compound  functional  result
SrPd2 (110) (Fd-3m) deposited on MgAl2O4 (110) (Fd-3m)  r2SCAN+rVV10  shortest distance across 2.34 Å; interface dipole -0.461 eV
Al (110) (Fm-3m) deposited on BaMgF4 (010) (Cmc21), fit 2  r2SCAN+rVV10  shortest distance across 1.92 Å; interface dipole 1.41 eV
Ag (100) (Fm-3m) deposited on InN (10-10) (P63mc), fit 2  r2SCAN+rVV10  shortest distance across 2.23 Å; interface dipole -0.474 eV
Rh (100) (Fm-3m) deposited on SrHfO3 (010) (Pnma)  r2SCAN+rVV10  shortest distance across 2.10 Å; interface dipole 1.35 eV
Au (111) (Fm-3m) deposited on BeSiN2 (010) (Pna21)  r2SCAN+rVV10  shortest distance across 2.27 Å; interface dipole 0.391 eV
Im-3m Ta(110) on P3221 SiO2(01-11), fit 4  r2SCAN+rVV10  shortest distance across 2.11 Å; interface dipole 0.650 eV
LaSe (100) (Fm-3m) deposited on BeS (100) (F-43m)  r2SCAN+rVV10  shortest distance across 2.20 Å; interface dipole -1.05 eV
Sn (100) (I41/amd) deposited on NiS (10-11) (R3m)  r2SCAN+rVV10  shortest distance across 2.58 Å
IrO2 (110) (P42/mnm) deposited on BaSnO3 (100) (Pm-3m)  r2SCAN+rVV10  shortest distance across 1.98 Å; interface dipole 1.51 eV
YP (100) (Fm-3m) deposited on Ag2GeO3 (001) (P212121)  r2SCAN+rVV10  shortest distance across 2.11 Å; interface dipole -1.79 eV
LaPt2 (110) (Fd-3m) deposited on GaSb (110) (F-43m)  r2SCAN+rVV10  shortest distance across 2.50 Å; interface dipole -1.46 eV
Yb (110) (Fm-3m) deposited on HgCdTe2 (100) (P-4m2) [zincblende (110)]  r2SCAN+rVV10  shortest distance across 2.98 Å; interface dipole -1.38 eV
Ca (111) (Fm-3m) deposited on CaIn2P2 (0001) (P63/mmc)  r2SCAN+rVV10  shortest distance across 3.25 Å; interface dipole -1.26 eV
NbN (100) (Fm-3m) deposited on BaZrO3 (100) (Pm-3m)  r2SCAN+rVV10  shortest distance across 2.15 Å; interface dipole 1.68 eV
C2/m Ni3Sn4(001) on P4mm PbTiO3(100)  r2SCAN+rVV10  shortest distance across 1.95 Å; interface dipole 0.673 eV
P4/mmm MnGa(101) on P63/mmc Ti2GaC(0001)  r2SCAN+rVV10  shortest distance across 2.61 Å
P-421c Pd4Se(001) on Pbcn BiVO4(010)  r2SCAN+rVV10  shortest distance across 2.12 Å; interface dipole -0.491 eV
MnGa (001) (P4/mmm) deposited on LaScO3 (100) (Pnma)  r2SCAN+rVV10  shortest distance across 1.99 Å
PaAs (100) (Fm-3m) deposited on BP (100) (F-43m)  r2SCAN+rVV10  shortest distance across 2.11 Å; interface dipole -1.32 eV
Fd-3m MgCu2(100) on P21/c NdS2(100)  r2SCAN+rVV10  shortest distance across 2.25 Å; interface dipole -0.350 eV
HfN (100) (Fm-3m) deposited on AgInTe2 (110) (I-42d), fit 2  r2SCAN+rVV10  shortest distance across 2.93 Å; interface dipole -2.06 eV
Ti3Al (0001) (P63/mmc) deposited on InGaP2 (100) (P-4m2) [zincblende (110)]  r2SCAN+rVV10  shortest distance across 2.32 Å; interface dipole -0.270 eV
Fm-3m TiN(100) on P-3m1 SrMg2As2(10-11)  r2SCAN+rVV10  shortest distance across 2.22 Å; interface dipole -0.0742 eV
MnPt (110) (P4/mmm) deposited on YCuS2 (101) (Pnma)  r2SCAN+rVV10  shortest distance across 2.37 Å; interface dipole 0.0690 eV
Ti2AlN (0001) (P63/mmc) deposited on BiVO4 (001) (Pbcn)  r2SCAN+rVV10  shortest distance across 1.87 Å; interface dipole -0.432 eV
Ag (110) (Fm-3m) deposited on AlPO4 (10-10) (P3121), fit 2  r2SCAN+rVV10  shortest distance across 2.33 Å
Pt (100) (Fm-3m) deposited on BaTe2 (112) (I4/mcm), fit 2  r2SCAN+rVV10  shortest distance across 2.55 Å; interface dipole 1.91 eV
TaB2 (0001) (P6/mmm) deposited on Cu2ZnGeS4 (001) (I-42m)  r2SCAN+rVV10  shortest distance across 2.43 Å; interface dipole 0.317 eV
Na (100) (Im-3m) deposited on KCl (100) (Fm-3m)  r2SCAN+rVV10  shortest distance across 2.85 Å; interface dipole 1.20 eV
TiSe2 (0001) (P-3m1) deposited on BaPdS2 (110) (Cmcm)  r2SCAN+rVV10  shortest distance across 3.24 Å; interface dipole 1.95 eV
Im-3m Ta(110) on I-42d AgAlSe2(110)  r2SCAN+rVV10  shortest distance across 2.60 Å; interface dipole 0.665 eV
HfC (100) (Fm-3m) deposited on BAsO4 (100) (I-4), fit 2  r2SCAN+rVV10  shortest distance across 2.33 Å; interface dipole -0.547 eV